Calculated properties

| Crystal | Symmetry | System | Method | G0W0 correction to the HSE06 band gap [eV] |
|---|---|---|---|---|
| RbHS | P4/nmm, no. 129 | start: HSE06 | derived from G₀W₀@HSE06 | 1.77 |
| Cs₂SiH₆ | Fm-3m, no. 225 | start: HSE06 | derived from G₀W₀@HSE06 | 1.70 |
| SrHgO₂ | R-3m, no. 166 | start: HSE06 | derived from G₀W₀@HSE06 | 0.98 |
| Li2O2 | P-62m | - | derived from G₀W₀@HSE06 | 2.42 |
| K₃VO₄ | I-42m, no. 121 | - | derived from G₀W₀@HSE06 | 1.27 |
| CsPbF₃ | R3c, no. 161 | - | derived from G₀W₀@HSE06 | 1.89 |
| TaOCl₂ | C2/m, no. 12 | - | derived from G₀W₀@HSE06 | 0.87 |
| CsKH₂ | P3m1, no. 156 | start: HSE06 | derived from G₀W₀@HSE06 | 1.81 |
| Rb₃SbSe₂F₄ | C2, no. 5 | - | derived from G₀W₀@HSE06 | 1.63 |
| wurtzite MgTe | - | - | derived from G₀W₀@HSE06 | 0.83 |
| BiClF₈ | Cmcm, no. 63 | - | derived from G₀W₀@HSE06 | 2.93 |
| LaMoO₄Br | P-1, no. 2 | start: HSE06 | derived from G₀W₀@HSE06 | 1.61 |
| Hg₃(AsO₄)Br | P2₁3, no. 198 | - | derived from G₀W₀@HSE06 | 0.69 |
| BaNH | I4mm, no. 107 | - | derived from G₀W₀@HSE06 | 0.78 |